{"compound": "GaSiTe", "space_group": "R-3m", "method": "r²SCAN+SOC", "remark": "The undoped crystal's own electrons and holes change the coefficient by 10 μV/K or more up to 10¹⁸ per cm³ at 900 K, and the second set's often at heavier doping and lower temperature too. Those values hang on the gap, and on giving electrons and holes the same relaxation time. r2SCAN usually makes a gap too narrow. HSE06 gives these bands a gap of 1.08 eV", "intrinsic a-axis conductivity per unit relaxation time (σa/τ) at T = 600 K [×10¹⁸ per Ω m s]": 0.0036, "intrinsic a-axis conductivity per unit relaxation time (σa/τ) at T = 900 K [×10¹⁸ per Ω m s]": 0.076, "intrinsic electrical conductivity in the c direction divided by the relaxation time at 600 K [×10¹⁸ per Ω m s]": 0.0070, "intrinsic electrical conductivity in the c direction divided by the relaxation time at 900 K [×10¹⁸ per Ω m s]": 0.13}
{"compound": "Hg2BeTe3 (mercury beryllium telluride)", "space_group": "Cmc21", "method": "r²SCAN+SOC", "remark": "The undoped crystal's own electrons and holes change the coefficient by 10 μV/K or more up to 10¹⁸ per cm³ at 900 K, and the second set's often at heavier doping and lower temperature too. Those values hang on the gap, and on giving electrons and holes the same relaxation time. r2SCAN usually makes a gap too narrow. HSE06 gives these bands a gap of 0.93 eV", "ratio of electrical conductivity to relaxation time at 300 K without doping [×10¹⁸ per Ω m s]": 7.8e-06, "ratio of electrical conductivity to relaxation time at 600 K without doping [×10¹⁸ per Ω m s]": 0.0070, "ratio of electrical conductivity to relaxation time at 900 K without doping [×10¹⁸ per Ω m s]": 0.086}
{"compound": "WO3 (tungsten oxide)", "space_group": "Pbcm", "method": "r²SCAN+SOC", "ratio of electrical conductivity to relaxation time at 900 K without doping [×10¹⁸ per Ω m s]": 0.00026}
{"compound": "Ca3AlAs3 (calcium aluminum arsenide)", "space_group": "Pnma", "method": "HSE06+SOC", "ratio of electrical conductivity to relaxation time at 600 K without doping [×10¹⁸ per Ω m s]": 1.8e-05, "ratio of electrical conductivity to relaxation time at 900 K without doping [×10¹⁸ per Ω m s]": 0.0022}
{"compound": "CsPt2Se3 (cesium platinum selenide)", "space_group": "R-3m", "method": "r²SCAN+SOC", "remark": "The undoped crystal's own electrons and holes change the coefficient by 10 μV/K or more up to 10¹⁹ per cm³ at 900 K, and the second set's often at heavier doping and lower temperature too. Those values, of which some even have their sign reversed, hang on the gap, and on giving electrons and holes the same relaxation time. r2SCAN usually makes a gap too narrow. HSE06 gives these bands a gap of 1.59 eV", "ratio of electrical conductivity to relaxation time at 600 K without doping [×10¹⁸ per Ω m s]": 0.00067, "ratio of electrical conductivity to relaxation time at 900 K without doping [×10¹⁸ per Ω m s]": 0.032}
{"compound": "Ca6Si2NF", "space_group": "Fm-3m", "method": "r²SCAN+SOC", "remark": "The undoped crystal's own electrons and holes change the coefficient by 10 μV/K or more up to 10¹⁸ per cm³ at 600 K and up to 10¹⁹ at 900 K, and the second set's often at heavier doping and lower temperature too. Those values hang on the gap, and on giving electrons and holes the same relaxation time. r2SCAN usually makes a gap too narrow. HSE06 gives these bands a gap of 0.66 eV", "ratio of electrical conductivity to relaxation time at 300 K without doping [×10¹⁸ per Ω m s]": 0.0015, "ratio of electrical conductivity to relaxation time at 600 K without doping [×10¹⁸ per Ω m s]": 0.16, "ratio of electrical conductivity to relaxation time at 900 K without doping [×10¹⁸ per Ω m s]": 0.97}
{"compound": "Cu2CdGeSe4", "space_group": "Pc", "method": "r²SCAN+SOC", "remark": "The undoped crystal's own electrons and holes change the coefficient by 10 μV/K or more up to 10¹⁸ per cm³ at 300 K, up to 10¹⁹ at 600 K and up to 10²⁰ at 900 K, and the second set's often at heavier doping and lower temperature too. Those values, of which some even have their sign reversed, hang on the gap, and on giving electrons and holes the same relaxation time. r2SCAN usually makes a gap too narrow. HSE06 gives these bands a gap of 0.85 eV", "ratio of electrical conductivity to relaxation time at 300 K without doping [×10¹⁸ per Ω m s]": 0.042, "ratio of electrical conductivity to relaxation time at 600 K without doping [×10¹⁸ per Ω m s]": 0.51, "ratio of electrical conductivity to relaxation time at 900 K without doping [×10¹⁸ per Ω m s]": 1.4}
{"compound": "MgB2C2", "space_group": "Cmce", "method": "HSE06+SOC", "ratio of electrical conductivity to relaxation time at 900 K without doping [×10¹⁸ per Ω m s]": 0.00022}